Simulation summary

At the DFT-PBEsol level, monoclinic Pb4C2SiGe (Pm) (2 + 2 superlattice) shows an average distance from Ge to its 4 nearest neighbors of 2.677 Å and an average distance from Si to its 4 nearest neighbors of 2.631 Å.